Within r2SCAN meta-GGA, the (100) surface of NaMg2InSe4 (space group I-42m) (15.6 Å film) is found to have an ionization potential (IP) of 5.7 eV.

Within DFT (PBEsol), a (1 0 0) slab of orthorhombic YTaN2O (space group Pnma, No. 62) (film thickness 5.7 Å) is found to have an ionization potential (IP) of 4.8 eV.

The (100) surface of Mg3SSe2 (space group Immm) (9.5 Å film) was studied in HSE06 hybrid DFT, where its ionization potential (IP) equals 5.4 eV.

Within mBEEF, a (11-20) slab of hexagonal CaAuP (space group P63/mmc, No. 194) (film thickness 8.5 Å) is found to have an ionization potential (IP) of 4.4 eV.

Within BEEF-vdW, a (1 1 0) slab of cubic SrAuBi (space group F-43m, No. 216) (film thickness 12.5 Å) is found to have an ionization potential (IP) of 3.8 eV.

Within DFT (PBEsol), a (1 0 0) slab of orthorhombic CsAlH2 (space group Cmcm, No. 63) (film thickness 11.9 Å) is found to have an ionization potential (IP) of 2.3 eV.

Within HSE06@PBE, neutral v(Te) (site 2 of 2) in a sheet of ordered MoSe1.6Te0.4 (30-atom host supercell) (remark: doubtful) is found to have an ionization potential (IP) of 5.2 eV.

A (0 0 1) slab of monoclinic ordered In0.5Ga0.5AlO3 (space group C2/c, No. 15) (film thickness 10.4 Å) was studied in r2SCAN meta-GGA, where its ionization potential (IP) equals 7.2 eV.